Calculated properties

Fe2Al3Si3 in P21/c, (010) surface, no spin | DFT (r2SCAN) | surface formation energy 1.51 J m⁻²
GaNbPt6 in P4/mmm, no. 123 | DFT (r2SCAN) | modulus of rigidity (G) 89 GPa | Young's modulus 240 GPa
MoO3Y in Pnma, no. 62 | DFT (r2SCAN) | largest altermagnetic band splitting 0.09 eV | mean altermagnetic spin-splitting energy ⟨ΔE⟩ 0.014 eV | energy by which the lowest altermagnetic ordering is favored over its best non-AM competitor 11.8 meV per magnetic atom
Al4MnPt2 (01-18) in R-3m, no. 166 | DFT (r2SCAN) | surface formation energy 1.52 J m⁻²
Ni2Sc2Si3 in Cmcm, no. 63 | DFT (r2SCAN) | magnetic moment 0.00 μB/atom
Ni2SiO4 in Fd-3m | DFT (r2SCAN) | modulus of rigidity (G) 107 GPa | Young's modulus 277 GPa [expt.: shear modulus 106 GPa (spinel, single crystal, 298 K)]
LiMn2O16P5 in Pc, no. 7 | r2SCAN+U | crystallographic density Dx 2.87 g cm⁻³ | E_compound − E_competing phases 7 meV atom⁻¹
CaCl4Rb2 (100) in I4/mmm, no. 139 | r2SCAN+rVV10 | surface formation energy 0.24 J m⁻²
Ca2NZn in Cmcm, no. 63 | DFT (PBEsol) | E_f -0.61 eV/atom
AlBMn in C2/m, no. 12 | DFT (r2SCAN) | incompressibility 145 GPa
Ca2GeN4Si in I-42m, no. 121 | DFT (r2SCAN) | E_f -0.77 eV/atom
Co4Si3Zn in R3, no. 146 | DFT (r2SCAN) | average volume per atom 11.0 Å^3/atom
beta-Ni2O7P2 | PBEsol+DMFT at 600 K | fractional character of one magnetic ion type at the poorer band-gap edge from DMFT 82 %
CaPdZn in Pnma | DFT (r2SCAN) | magnetic moment 0.00 μB/atom
ThCr2Si2-type Co2Si2Sr in I4/mmm, no. 139 | DFT (r2SCAN) | energy released in the reaction with solid sulfur 4.57 eV per S atom | relative mass increase Δm/m0 for the first S uptake step 12.3 %
O15Pd2V8 in C2/c, no. 15 | DFT (r2SCAN) | magnetic moment 0.40 μB/atom
β-As2Te3 | r2SCAN+rVV10 | magnetic moment 0.00 μB/atom
CuGeLi (11-22) in P-6m2, no. 187 | DFT (r2SCAN) | surface formation energy 0.75 J m⁻²
In2AlAsSe3 in Cm | hybrid DFT (HSE06) | calculated bandgap 1.15 eV
SiH in P-3m1, (0001) surface | r2SCAN+rVV10 | surface formation energy 0.08 J m⁻²
C2TiV2 in Immm, no. 71 | DFT (r2SCAN) | calculated bandgap 0.00 eV
O3RaSi in P-1, no. 2 | DFT (r2SCAN) | E_f -3.14 eV/atom
CdS2Zn (100) in P-4m2, no. 115 | DFT (r2SCAN) | surface formation energy 0.49 J m⁻²
CaCuSb (10-12) in P6_3/mmc, no. 194 | r2SCAN+rVV10 | workfunction 3.50 eV
CuGaHf (10-12) in P6_3mc, no. 186 | DFT (r2SCAN) | surface formation energy 1.92 J m⁻²
BaO3Sr2 in P-3m1, no. 164 | hybrid DFT (HSE06) | calculated smallest valence-to-conduction band separation at the same k-point 4.15 eV
K3FeO4 in Pnma | r2SCANh | band gap calculated with the r2SCANh hybrid functional 1.62 eV
Ti2PdCu2 in P4/nmm | a learned potential, at 300 K with vibrations, on a structure that the potential relaxed and DFT didn't | V(300 K) from an ML potential including phonons 14.37 Å^3/atom
GeMg2P4Si in I-4, no. 82 | DFT (r2SCAN) | incompressibility 75 GPa
Mg2GaSbN4 in Pc | G0W0 from r2SCAN, before the exciton | calculated G0W0 band gap without excitonic effects 3.26 eV
BaK2O7Sb2 in I4/mmm, no. 139 | hybrid DFT (HSE06) | calculated smallest valence-to-conduction band separation at the same k-point 2.07 eV
AlSc5Se4 in I4/m, no. 87 | DFT (r2SCAN) | magnetic moment 0.00 μB/atom